## dried amorphous SiO2, with strained, exposed Si and 1.4 free OH per nm², bis(ethylbenzene)molybdenum adsorbed, 1.45 nm² cell
r2SCAN+rVV10 results
remark: one patch of a glass that a learned potential made; the slab has a lower form
shortest distance from the molecule's Mo to the surface's Si: 2.84 Å
relative lengthening of the molecule's most elongated Mo-C bond upon adsorption: 5 %
net Bader charge on the adsorbed molecule: 0.70 e